Computed values

We ran HSE06 on H interstitial close to the Si(001)/HfSiO₄ interface (0.2 Å inside amorphous HfSiO₄ from interface 1 between HfSiO₄ and the upper (001) surface of Si, coordinated by 1 Si (q = +1) or 1 Si (q = -1)) (remark: one site in one model; one charge is only metastable; its rebonding leaves an atom further out short of a bond; not converged with the cell's size; this method missed its lab check; includes rebonding) and found that its vertical transition level relative to the Si valence band maximum, q = 0 → +1 is 0.00 eV, its Franck-Condon relaxation energy in charge state +1 after the vertical transition from 0 is 2.02 eV and its ΔQ (+1/0) is 16.3 amu^½ Å.

We ran HSE06 on a silicon monovacancy near the interface of Si₂N₂O with the (001) face of silicon (d = 0.9 Å into Si from interface 1, site coordinated by 2 N and 2 Si atoms) (remark: one site in one model; one charge is only metastable; a nearby site is lower; a lower state of another sort isn't counted; includes a wider rearrangement of the stack; its rebonding leaves an atom further out short of a bond; not converged with the cell's size; this method missed its lab check; includes rebonding) and found that its vertical transition level relative to the Si valence band maximum, q = -3 → -2 is 1.20 eV, its Franck-Condon relaxation energy in charge state -2 after the vertical transition from -3 is 0.53 eV and its ΔQ (-2/-3) is 23.1 amu^½ Å.

We ran HSE06 on interstitial F near the interface of SiO2 on Si(001) (model 2) (1.3 Å into the Si from interface 1, bonded to 2 Si at charge +1, bonded to 1 Si at charge -1) (remark: one site in one model; a metastable level; includes a wider rearrangement of the stack; the defect moves or rebonds away from this site; this method missed its lab check; includes rebonding) and found that its vertical transition level relative to the Si valence band maximum, q = 0 → +1 is -0.08 eV, its Franck-Condon relaxation energy in charge state +1 after the vertical transition from 0 is 0.76 eV and its ΔQ (+1/0) is 13.6 amu^½ Å.